Relaxed structures from a DFT study of Ni on Si's site at the Frank partial of vacancy type in Si (Fd-3m)

They can include metastable forms and reference structures, such as a clean host or a free molecule. Learned potentials proposed many of the starting structures, and made any amorphous part.

The defect in the dipole's cell (NiSi615, charge +1, net moment 0.9 μB), relaxed in r2SCAN:
616
Lattice="21.269 -20.057 -2.2998 19.0102 20.057 1.6686 0 0 15.3992" pbc="T T T"
Si 34.034 -6.05 -0.574
Si 34.044 -3.657 -0.59
Si 29.612 -3.159 -0.553
Si 36.278 -2.791 -0.604
Si 31.853 -7.043 -0.547
Si 22.992 -13.382 -0.359
Si 23.025 -11.029 -0.366
Si 29.71 -10.593 -0.445
Si 25.253 -10.155 -0.395
Si 25.289 -7.795 -0.397
Si 20.741 -7.293 -0.362
Si 27.479 -6.79 -0.431
Si 20.737 -4.984 -0.361
Si 27.517 -4.412 -0.412
Si 16.356 -4.165 -0.356
Si 22.937 -4.205 -0.368
Si 18.434 -17.277 -0.323
Si 20.707 -16.523 -0.337
Si 20.736 -14.172 -0.336
Si 16.182 -13.322 -0.294
Si 16.198 -10.959 -0.291
Si 18.481 -10.339 -0.328
Si 18.501 -8.019 -0.34
Si 14.026 -6.879 -0.296
Si 14.047 -4.543 -0.336
Si 22.794 -1.923 -0.328
Si 24.905 -1.094 -0.286
Si 11.762 -9.715 -0.193
Si 11.734 -7.326 -0.163
Si 24.904 1.172 -0.178
Si 7.359 -6.056 -0.083
Si 7.392 -3.637 -0.041
Si 9.663 -2.888 -0.048
Si 2.814 -0.38 0.048
Si 0.563 0.394 0.029
Si 27.183 1.369 0.044
Si 7.314 0.44 0.134
Si 9.555 -0.349 0.244
Si 30.748 0.354 1.14
Si 32.977 -0.437 1.247
Si 32.918 -2.874 1.338
Si 13.201 -1.366 1.262
Si 39.705 -0.38 1.322
Si 37.46 0.396 1.312
Si 30.723 -6.332 1.394
Si 30.747 -3.91 1.363
Si 15.482 -1.138 1.411
Si 30.616 2.903 1.391
Si 32.883 3.654 1.384
Si 32.917 6.074 1.418
Si 26.364 -13.255 1.539
Si 26.392 -10.879 1.525
Si 28.573 -9.88 1.487
Si 28.612 -7.491 1.482
Si 24.123 -7.137 1.535
Si 24.125 -4.81 1.547
Si 26.313 -3.858 1.528
Si 19.625 -1.919 1.539
Si 15.47 1.128 1.5
Si 28.553 7.356 1.492
Si 28.522 9.743 1.522
Si 21.853 -17.287 1.588
Si 24.114 -16.489 1.575
Si 17.313 -14.125 1.624
Si 24.135 -14.126 1.564
Si 19.59 -13.424 1.595
Si 19.62 -11.084 1.593
Si 21.874 -10.316 1.564
Si 15.109 -10.096 1.642
Si 21.896 -7.983 1.56
Si 15.108 -7.75 1.625
Si 17.399 -7.242 1.588
Si 17.423 -4.943 1.573
Si 19.642 -4.225 1.565
Si 12.974 -3.653 1.588
Si 21.769 -1.145 1.589
Si 21.731 1.157 1.644
Si 17.585 1.949 1.558
Si 23.945 4.198 1.642
Si 26.248 4.578 1.629
Si 26.263 6.91 1.604
Si 21.782 8.045 1.64
Si 21.796 10.363 1.644
Si 24.078 10.982 1.607
Si 24.093 13.344 1.623
Si 12.834 -10.647 1.716
Si 26.088 -1.566 1.657
Si 23.873 1.927 1.723
Si 17.359 4.224 1.666
Si 12.776 4.418 1.734
Si 19.552 5.007 1.653
Si 19.545 7.314 1.665
Si 14.99 7.806 1.712
Si 15.02 10.166 1.718
Si 17.247 11.044 1.687
Si 17.276 13.396 1.689
Si 19.532 14.189 1.666
Si 19.559 16.54 1.676
Si 21.834 17.293 1.666
Si 8.416 -6.995 1.826
Si 10.662 -6.368 1.787
Si 10.668 -3.948 1.835
Si 12.8 6.798 1.753
Si 10.559 10.605 1.772
Si 3.974 -3.551 1.915
Si 6.247 -2.804 1.903
Si 3.99 2.801 1.949
Si 10.694 3.144 1.931
Si 6.227 3.661 1.937
Si 6.236 6.056 1.911
Si 8.415 7.058 1.878
Si 6.194 -0.39 2.033
Si 27.699 0.133 2.032
Si 3.951 0.407 1.988
Si 10.583 0.677 2.226
Si 29.713 -0.681 3
Si 12.638 -0.113 3.132
Si 36.28 -2.791 3.248
Si 36.314 -0.397 3.223
Si 34.08 0.403 3.191
Si 31.864 -7.06 3.314
Si 34.037 -6.052 3.277
Si 34.05 -3.657 3.263
Si 29.59 -3.147 3.267
Si 34.023 2.818 3.295
Si 36.293 3.567 3.277
Si 29.617 3.976 3.348
Si 29.713 -10.599 3.405
Si 27.476 -6.797 3.416
Si 27.508 -4.419 3.43
Si 16.465 -1.901 3.363
Si 14.268 1.585 3.431
Si 29.62 6.396 3.394
Si 31.865 7.021 3.358
Si 18.423 -17.28 3.532
Si 20.7 -16.526 3.516
Si 20.731 -14.176 3.517
Si 22.989 -13.386 3.493
Si 23.022 -11.033 3.486
Si 18.477 -10.344 3.523
Si 25.251 -10.161 3.456
Si 18.495 -8.024 3.512
Si 25.286 -7.802 3.453
Si 20.735 -7.3 3.488
Si 20.729 -4.993 3.488
Si 14.04 -4.548 3.515
Si 16.346 -4.171 3.498
Si 22.929 -4.215 3.477
Si 22.755 -1.935 3.524
Si 18.61 -1.135 3.457
Si 18.554 1.166 3.506
Si 25.169 7.791 3.525
Si 25.169 10.131 3.525
Si 27.446 10.674 3.463
Si 16.177 -13.326 3.557
Si 16.194 -10.963 3.56
Si 14.021 -6.883 3.556
Si 24.86 -1.105 3.563
Si 20.692 1.943 3.553
Si 27.311 3.691 3.56
Si 13.978 3.866 3.633
Si 20.647 4.248 3.572
Si 16.163 4.816 3.604
Si 22.86 4.975 3.56
Si 16.159 7.145 3.627
Si 22.882 7.272 3.561
Si 18.383 7.996 3.598
Si 18.399 10.33 3.606
Si 20.652 11.103 3.576
Si 13.906 13.261 3.647
Si 20.678 13.442 3.585
Si 16.132 14.136 3.62
Si 22.957 14.142 3.559
Si 16.153 16.499 3.619
Si 18.41 17.3 3.607
Si 11.759 -9.717 3.659
Si 11.73 -7.328 3.688
Si 24.839 1.16 3.679
Si 11.663 7.494 3.691
Si 11.699 9.886 3.69
Si 13.879 10.885 3.65
Si 7.36 -6.056 3.77
Si 7.394 -3.637 3.81
Si 9.665 -2.889 3.804
Si 9.548 3.892 3.85
Si 9.557 6.324 3.801
Si 2.812 -0.381 3.905
Si 0.56 0.393 3.891
Si 27.112 1.401 3.875
Si 7.365 2.876 3.865
Si 7.316 0.44 3.98
Si 9.556 -0.349 4.091
Si 30.718 0.366 4.976
Si 13.198 -1.365 5.118
Si 32.949 -0.432 5.084
Si 30.717 -6.32 5.235
Si 30.731 -3.89 5.197
Si 32.906 -2.869 5.181
Si 39.68 -0.379 5.18
Si 37.421 0.393 5.173
Si 30.606 2.908 5.236
Si 32.875 3.652 5.234
Si 28.575 -9.883 5.334
Si 28.615 -7.495 5.326
Si 15.479 -1.139 5.275
Si 32.912 6.072 5.268
Si 28.549 7.354 5.342
Si 21.855 -17.287 5.436
Si 24.115 -16.489 5.424
Si 24.136 -14.126 5.415
Si 19.581 -13.429 5.447
Si 26.365 -13.256 5.389
Si 19.613 -11.09 5.444
Si 26.393 -10.88 5.375
Si 21.869 -10.32 5.415
Si 21.891 -7.988 5.41
Si 17.395 -7.246 5.44
Si 24.118 -7.141 5.383
Si 17.419 -4.947 5.425
Si 24.118 -4.815 5.393
Si 19.638 -4.228 5.416
Si 26.305 -3.864 5.371
Si 12.973 -3.654 5.44
Si 19.613 -1.922 5.396
Si 21.755 -1.145 5.448
Si 15.463 1.127 5.373
Si 17.576 1.948 5.448
Si 26.251 6.935 5.445
Si 28.52 9.741 5.372
Si 17.3 -14.133 5.477
Si 15.103 -10.102 5.493
Si 15.104 -7.756 5.476
Si 26.05 -1.576 5.492
Si 21.679 1.156 5.494
Si 17.357 4.225 5.518
Si 23.929 4.207 5.484
Si 26.227 4.612 5.458
Si 19.551 5.008 5.502
Si 19.544 7.315 5.518
Si 21.78 8.048 5.492
Si 21.796 10.365 5.495
Si 17.246 11.043 5.538
Si 24.078 10.983 5.463
Si 24.093 13.344 5.476
Si 17.275 13.396 5.543
Si 19.531 14.188 5.518
Si 19.557 16.539 5.53
Si 21.832 17.292 5.518
Si 12.829 -10.655 5.568
Si 10.66 -6.374 5.64
Si 23.807 1.938 5.559
Si 12.775 4.419 5.585
Si 12.799 6.801 5.605
Si 14.99 7.806 5.562
Si 15.019 10.167 5.57
Si 10.564 10.594 5.628
Si 8.415 -7.003 5.679
Si 10.667 -3.952 5.687
Si 8.416 7.054 5.728
Si 3.975 -3.551 5.766
Si 6.248 -2.803 5.752
Si 27.663 0.118 5.825
Si 3.959 0.408 5.837
Si 3.992 2.801 5.799
Si 10.693 3.146 5.782
Si 6.228 3.661 5.787
Si 6.237 6.056 5.761
Si 6.2 -0.389 5.881
Si 10.575 0.678 6.073
Si 29.66 -0.671 6.826
Si 12.622 -0.116 6.985
Si 34.025 -6.043 7.131
Si 34.024 -3.648 7.119
Si 29.579 -3.134 7.107
Si 36.261 -2.79 7.103
Si 36.259 -0.396 7.091
Si 33.994 0.394 7.069
Si 36.276 3.559 7.131
Si 31.841 -7.026 7.177
Si 16.476 -1.9 7.223
Si 33.997 2.81 7.152
Si 29.597 3.97 7.195
Si 29.611 6.388 7.245
Si 31.856 7.012 7.208
Si 22.991 -13.384 7.342
Si 23.023 -11.032 7.335
Si 29.71 -10.591 7.258
Si 25.252 -10.159 7.305
Si 25.287 -7.8 7.3
Si 20.731 -7.302 7.339
Si 27.479 -6.803 7.258
Si 20.728 -4.995 7.339
Si 27.515 -4.429 7.262
Si 22.927 -4.218 7.325
Si 18.623 -1.134 7.324
Si 14.244 1.585 7.289
Si 27.444 10.661 7.318
Si 18.426 -17.28 7.377
Si 20.702 -16.525 7.363
Si 20.733 -14.174 7.366
Si 16.16 -13.338 7.41
Si 16.184 -10.975 7.411
Si 18.469 -10.35 7.374
Si 18.491 -8.03 7.363
Si 14.017 -6.889 7.407
Si 14.041 -4.551 7.368
Si 16.349 -4.171 7.352
Si 22.749 -1.939 7.378
Si 24.85 -1.106 7.408
Si 18.59 1.167 7.383
Si 20.74 1.943 7.45
Si 27.281 3.749 7.384
Si 20.64 4.246 7.423
Si 22.846 4.976 7.406
Si 22.878 7.271 7.413
Si 25.166 7.776 7.387
Si 18.383 7.997 7.45
Si 25.167 10.12 7.382
Si 20.653 11.102 7.428
Si 20.679 13.441 7.436
Si 22.958 14.143 7.411
Si 11.751 -9.732 7.512
Si 11.727 -7.338 7.54
Si 24.752 1.162 7.511
Si 13.978 3.869 7.485
Si 16.166 4.819 7.457
Si 16.158 7.147 7.478
Si 11.663 7.496 7.547
Si 18.4 10.33 7.457
Si 13.877 10.887 7.504
Si 13.901 13.265 7.503
Si 16.128 14.138 7.473
Si 16.146 16.502 7.476
Si 18.404 17.301 7.461
Si 7.359 -6.057 7.618
Si 27.01 1.476 7.575
Si 11.696 9.89 7.552
Si 7.393 -3.638 7.66
Si 9.664 -2.889 7.653
Si 2.817 -0.381 7.749
Si 0.565 0.393 7.733
Si 7.365 2.877 7.715
Si 9.547 3.894 7.702
Si 9.557 6.326 7.653
Si 7.316 0.441 7.831
Si 9.555 -0.349 7.942
Si 30.534 0.365 8.885
Si 32.876 -2.871 9.048
Si 13.191 -1.368 8.967
Si 32.833 -0.444 8.976
Si 39.691 -0.38 9.016
Si 37.438 0.393 9.002
Si 30.691 -6.276 9.107
Si 30.674 -3.821 9.091
Si 15.47 -1.138 9.123
Si 30.559 2.869 9.083
Si 32.842 3.634 9.089
Si 32.89 6.049 9.12
Si 26.366 -13.253 9.239
Si 26.393 -10.876 9.226
Si 28.572 -9.873 9.189
Si 28.605 -7.48 9.185
Si 24.125 -7.134 9.233
Si 24.132 -4.805 9.237
Si 26.328 -3.883 9.207
Si 15.453 1.128 9.22
Si 28.537 7.319 9.203
Si 28.515 9.719 9.228
Si 21.855 -17.287 9.284
Si 24.115 -16.488 9.273
Si 17.307 -14.129 9.322
Si 24.137 -14.125 9.264
Si 19.586 -13.425 9.295
Si 19.619 -11.084 9.292
Si 21.873 -10.314 9.265
Si 15.077 -10.132 9.343
Si 21.9 -7.98 9.258
Si 15.091 -7.777 9.327
Si 17.387 -7.254 9.291
Si 17.423 -4.952 9.277
Si 19.646 -4.225 9.27
Si 12.971 -3.656 9.289
Si 19.641 -1.917 9.259
Si 26.152 -1.586 9.264
Si 21.788 -1.135 9.315
Si 17.564 1.95 9.295
Si 23.921 4.195 9.319
Si 26.22 4.567 9.342
Si 26.245 6.902 9.311
Si 21.781 8.045 9.346
Si 21.796 10.362 9.347
Si 24.078 10.981 9.315
Si 24.093 13.342 9.327
Si 12.793 -10.707 9.417
Si 21.783 1.164 9.389
Si 17.36 4.228 9.371
Si 12.775 4.418 9.436
Si 19.558 5.008 9.359
Si 19.544 7.315 9.369
Si 14.99 7.806 9.412
Si 15.02 10.166 9.42
Si 17.248 11.043 9.388
Si 17.277 13.396 9.391
Si 19.532 14.188 9.367
Si 19.56 16.538 9.378
Si 21.834 17.292 9.367
Si 8.414 -7.002 9.526
Si 10.659 -6.375 9.488
Si 10.666 -3.953 9.536
Si 27.556 0.299 9.524
Si 23.948 1.924 9.509
Si 12.801 6.798 9.455
Si 10.554 10.616 9.484
Si 3.976 -3.551 9.615
Si 6.248 -2.803 9.602
Si 3.992 2.802 9.648
Si 10.693 3.145 9.632
Si 6.228 3.662 9.637
Si 6.237 6.057 9.612
Si 8.415 7.059 9.58
Si 6.198 -0.389 9.731
Si 3.957 0.408 9.685
Si 10.574 0.679 9.924
Si 12.621 -0.117 10.835
Si 36.27 -2.791 10.943
Si 29.449 -0.451 10.943
Si 36.289 -0.397 10.907
Si 34.042 0.4 10.875
Si 31.849 -7.041 11.008
Si 34.03 -6.048 10.975
Si 34.036 -3.654 10.961
Si 29.494 -3.031 11.016
Si 34.007 2.813 10.992
Si 36.282 3.563 10.974
Si 29.71 -10.593 11.106
Si 27.471 -6.785 11.12
Si 27.487 -4.404 11.146
Si 16.469 -1.902 11.067
Si 14.242 1.584 11.139
Si 29.465 3.742 11.073
Si 29.521 6.262 11.106
Si 31.79 6.933 11.061
Si 18.428 -17.279 11.223
Si 20.704 -16.524 11.211
Si 20.735 -14.174 11.214
Si 22.992 -13.383 11.191
Si 23.024 -11.03 11.184
Si 18.485 -10.327 11.221
Si 25.253 -10.155 11.155
Si 18.517 -8.001 11.209
Si 25.285 -7.795 11.154
Si 20.764 -7.257 11.186
Si 20.784 -4.937 11.185
Si 14.039 -4.553 11.214
Si 16.347 -4.172 11.198
Si 22.999 -4.124 11.175
Si 22.932 -1.812 11.21
Si 18.614 -1.135 11.165
Si 25.096 -0.96 11.246
Si 18.58 1.165 11.22
Si 25.169 7.772 11.24
Si 25.169 10.117 11.232
Si 27.443 10.664 11.164
Si 16.175 -13.323 11.253
Si 16.2 -10.958 11.258
Si 14.016 -6.889 11.254
Si 25.363 1.366 11.326
Si 20.728 1.938 11.28
Si 27.081 3.42 11.253
Si 13.977 3.868 11.335
Si 20.658 4.245 11.276
Si 16.165 4.82 11.307
Si 22.873 4.965 11.264
Si 16.158 7.148 11.329
Si 22.881 7.263 11.266
Si 18.383 7.998 11.3
Si 18.4 10.33 11.307
Si 20.653 11.102 11.278
Si 13.902 13.265 11.347
Si 20.68 13.441 11.286
Si 16.129 14.137 11.319
Si 22.958 14.143 11.26
Si 16.148 16.5 11.319
Si 18.406 17.3 11.306
Si 11.751 -9.733 11.356
Si 11.726 -7.339 11.386
Si 11.663 7.495 11.392
Si 11.697 9.887 11.394
Si 13.877 10.887 11.35
Si 7.359 -6.056 11.467
Si 7.393 -3.637 11.509
Si 9.663 -2.889 11.503
Ni 27.658 1.204 11.508
Si 9.557 6.325 11.502
Si 2.816 -0.38 11.598
Si 0.564 0.393 11.579
Si 7.364 2.877 11.565
Si 9.547 3.893 11.551
Si 7.315 0.44 11.681
Si 9.553 -0.35 11.792
Si 13.19 -1.369 12.815
Si 33.007 -0.439 12.812
Si 30.791 0.377 12.789
Si 37.436 0.394 12.845
Si 30.709 -6.299 12.929
Si 30.709 -3.857 12.891
Si 32.907 -2.868 12.886
Si 39.69 -0.379 12.863
Si 32.869 3.645 12.936
Si 28.573 -9.874 13.035
Si 28.611 -7.482 13.03
Si 15.469 -1.14 12.969
Si 30.601 2.87 12.978
Si 32.909 6.06 12.968
Si 28.538 7.324 13.042
Si 21.855 -17.286 13.133
Si 24.115 -16.488 13.123
Si 24.137 -14.125 13.113
Si 19.589 -13.422 13.142
Si 26.366 -13.254 13.088
Si 19.62 -11.082 13.14
Si 26.394 -10.876 13.075
Si 21.874 -10.311 13.112
Si 21.9 -7.977 13.109
Si 17.406 -7.235 13.136
Si 24.123 -7.129 13.084
Si 17.437 -4.936 13.12
Si 24.129 -4.8 13.102
Si 19.661 -4.214 13.109
Si 26.305 -3.843 13.094
Si 12.971 -3.657 13.137
Si 19.669 -1.909 13.078
Si 21.825 -1.136 13.124
Si 15.454 1.126 13.067
Si 17.565 1.949 13.136
Si 26.256 6.874 13.145
Si 28.514 9.721 13.068
Si 17.311 -14.125 13.17
Si 15.11 -10.094 13.19
Si 15.114 -7.748 13.173
Si 26.173 -1.54 13.226
Si 21.857 1.162 13.153
Si 24.043 1.914 13.196
Si 17.363 4.227 13.218
Si 23.928 4.192 13.204
Si 26.225 4.529 13.18
Si 19.561 5.008 13.204
Si 19.545 7.315 13.219
Si 21.782 8.043 13.195
Si 21.797 10.361 13.196
Si 17.247 11.044 13.236
Si 24.079 10.98 13.164
Si 24.093 13.342 13.176
Si 17.276 13.397 13.239
Si 19.531 14.189 13.216
Si 19.559 16.539 13.226
Si 21.833 17.293 13.215
Si 12.836 -10.649 13.265
Si 10.659 -6.375 13.336
Si 12.774 4.42 13.285
Si 12.799 6.799 13.303
Si 14.989 7.808 13.261
Si 15.019 10.168 13.268
Si 10.558 10.606 13.324
Si 8.414 -7.003 13.374
Si 10.665 -3.954 13.384
Si 8.415 7.058 13.428
Si 3.975 -3.549 13.464
Si 6.247 -2.803 13.451
Si 3.957 0.408 13.535
Si 3.992 2.802 13.498
Si 10.692 3.145 13.482
Si 6.228 3.662 13.487
Si 6.237 6.057 13.461
Si 6.198 -0.389 13.581
Si 27.806 0.151 13.562
Si 10.572 0.679 13.773
Si 29.726 -0.717 14.614
Si 12.619 -0.118 14.682
Si 36.33 -0.398 14.778
Si 34.1 0.401 14.753
Si 34.024 2.815 14.844
Si 36.293 3.567 14.825
Si 16.488 -1.895 14.905
Si 29.612 3.977 14.911
Si 29.621 6.391 14.948
Si 31.865 7.018 14.907
Si 18.638 -1.133 14.993
Si 18.627 1.168 15.037
Si 14.239 1.584 14.984
Si 27.444 10.662 15.01
Si 20.787 1.939 15.075
Si 27.312 3.663 15.117
Si 20.649 4.241 15.126
Si 22.855 4.964 15.125
Si 22.886 7.262 15.113
Si 25.175 7.76 15.078
Si 18.382 7.999 15.148
Si 25.171 10.109 15.075
Si 20.652 11.104 15.126
Si 20.679 13.442 15.134
Si 22.957 14.145 15.108
Si 13.978 3.868 15.183
Si 16.165 4.821 15.153
Si 16.158 7.148 15.177
Si 11.663 7.494 15.241
Si 11.697 9.887 15.241
Si 18.399 10.331 15.155
Si 13.878 10.886 15.2
Si 13.903 13.263 15.195
Si 16.13 14.137 15.168
Si 16.15 16.501 15.166
Si 18.407 17.301 15.154
Si 7.364 2.876 15.415
Si 9.547 3.893 15.401
Si 9.557 6.324 15.352
